Simulation summary

Ba6SnS8 (Fm-3m) | r2SCAN (remark: without LO-TO splitting) | highest zone-center phonon frequency: 244 cm⁻¹
K2CdSnS4 (I-4), at 2 GPa | HISS+SOC | calculated band gap: 3.37 eV [expt.: K2CdSnS4 (monoclinic) at ambient pressure: band gap 2.2 eV]
LiAg3I4 (I-42m), +1% biaxial strain in the (001) plane | PBEsol+D3 | energy relative to the unstrained cell: 0.197 meV/atom | mean in-plane stress, positive in tension: 0.093 GPa
Li2ScTlS2Se2 (P1), -0.75% uniaxial strain along [010] | evGW0@r²SCAN | calculated smallest direct gap: 3.527 eV
Pb2HfZrO6 (R3) | r2SCAN | static dielectric constant: 14.9
Pd3Zn (Pm-3m), -1.5% biaxial strain in the (001) plane | r²SCAN+rVV10 | density of states within about 0.2 eV of the Fermi level: 0.982 states/eV per atom | mean Fermi velocity: 3.683 10⁵ m/s
CdYAsSe (R3m) | PBEsol | volume: 30.6 Å³ per atom
SrMg2S3 (P-3m1) | PET-MAD-S 1.6 (machine-learned potential) | formation energy: -1.91 eV per atom
HfZr2PbO8 (I-42m) | PBEsol | mean electronic relative permittivity: 6.078 | long-wavelength refractive index (mean over directions): 2.465 | birefringence (extraordinary less ordinary index): -0.164
ScMo5 (P4/mmm) | LDA | density of states within about 0.2 eV of the Fermi level: 0.768 states/eV per atom
Nb4S3Se5 (P3m1) | rVV10 | density of states within about 0.4 eV of the Fermi level: 0.748 states/eV per atom
Hf2Ti2CN (Pm) | r2SCAN | volume: 14.3 Å³ per atom
CdZn3W4O16 (P2), +2% biaxial strain in the (100) plane | r2SCAN | calculated smallest direct gap: 3.468 eV
SrMg2H6 (P4/mmm) | MACE-MPA-0 (machine-learned potential) | formation energy: -0.40 eV per atom
ScTlS2 (R-3m) | PBEsol | long-wavelength refractive index (mean over directions): 3.058
RbKPdBr4 (Pmmm), +2.25% shear strain between [001] and [100] | r2SCAN | static dielectric constant: 5.0